Computed values

Formula, System, Method, Remark, Intrinsic coercive field from the path's steepest slope (forward) [MV/cm], Intrinsic coercive field from the path's steepest slope (backward) [MV/cm]
"wurtzite AlN doped with Hf (6.25% of cation sites), charge-compensated by cation vacancies (2.08% of cation sites)", "ε = +2% (biaxial), (0001) film, Al44Hf3N48 SQS supercell, collective wurtzite-to-wurtzite inversion via the layered-hexagonal geometry", r2SCAN+rVV10, this method missed its lab check; real films switch at far lower fields, 21.4, 21.6